| crystal | symmetry | system | method | remark | orientationally averaged effective hole mass (harmonic average) [m_e] |
|---|---|---|---|---|---|
| Mg2CuInS4 | I-42m | - | r2SCAN meta-GGA | doubtful | 0.821 |
| chloroform | P6₃ | external pressure of 3 GPa | rVV10 | doubtful | 2.768 |